V_O–H complex near the a-Al₂O₃/bixbyite In₂O₃(001) interface, z = 1.2 Å into amorphous Al₂O₃, with z = 0 at interface 1
functional: HISS
remark: one site in one model; shallow levels aren't counted; the passivant doesn't stay bonded at the defect; includes a wider rearrangement of the stack; its depth differs with its charge
charge state stable throughout the bixbyite In₂O₃ bandgap: 3 e